{"formula": "Ni2GeO4", "sg": "Fd-3m, #227", "case": "In at the Ni position (In_Ni), 1 out of 8", "xc": "DD-RSH-CAM", "remark": "doubtful: the moment doesn't fit the electron count, so bands are partly filled on this k-mesh", "calculated largest eigenvalue gap in the neighborhood of the Fermi level [eV]": 3.507, "calculated energy gap between occupied and unoccupied states [eV]": 0.000, "total spin moment per cell [μB]": 14, "maximum local spin moment [μB]": 1.843}